crystal  space group  system  functional  peak τ-scaled power factor σS²/τ at 300 K [×10¹⁰ W/(m K² s)]  peak τ-scaled power factor σS²/τ at 600 K [×10¹⁰ W/(m K² s)]  peak τ-scaled power factor σS²/τ at 900 K [×10¹⁰ W/(m K² s)]
Ag1 Er1 Sn1  P6_3mc, hexagonal  negative charge carriers (e⁻)  hybrid DFT (HSE06)  1.6  6.1  12
Pb2 Te3  C2/c, monoclinic  negative charge carriers (e⁻)  HSE06+SOC  9.8  24  38